{"compound": "a free-standing (211) film of 2 cation layers cut from antipolar orthorhombic (Pbca) ZrO2", "system": "indexed on a 10.1 × 5.3 × 5.1 Å cell, bare", "method": "PBEsol on r2SCAN+rVV10 geometries", "remark": "not checked against measurements", "parent bulk phase energy with the monoclinic (P21/c) bulk set to zero [meV per cation]": 41.0}
{"compound": "unsupported 5-cation-layer (111) slab cleaved from ferroelectric o-HfO2 (Pca21)", "system": "polar axis along c, 1×2 cell, F⁻ adsorption on the positive face and F-for-O substitution on the negative face, 1 of each per 90 Å² cell", "method": "one-shot HSE06 on r2SCAN+rVV10 orbitals and geometries", "remark": "not checked against measurements", "parent bulk phase energy with the monoclinic (P21/c) bulk set to zero [meV per cation]": 71.9, "ionisation potential shift relative to the clean slab (measured from the bulk valence band maximum, averaged over the two faces) [eV]": 0.17}
{"compound": "substrate-free Hf0.5Zr0.5O2 film 5 cation layers thick, cut parallel to the (101) plane of the tetragonal P42/nmc crystal", "system": "indexed on a 3.6 × 3.6 × 5.2 Å cell, Hf and Zr in alternate planes, with 1 × (3 O replaced by 2 N) on each face per 45 Å² cell", "method": "PBEsol on r2SCAN+rVV10 geometries", "remark": "not checked against measurements", "parent bulk phase energy with the monoclinic (P21/c) bulk set to zero [meV per cation]": 106.6}